First-principles data

formula; space group; method; energy of mixing from KHTe and KHS in the P1 structure [meV/atom]
K2H2TeS; #8; hybrid DFT (HSE06); 9.504